PbSnTe₂ (R3̄m) by HSE06@PBE => calculated E_g 0.53 eV
FeMnPdNi (Pmmm) by MACE-MPA-0 (machine-learned potential) => V/N 13.2 Å³/atom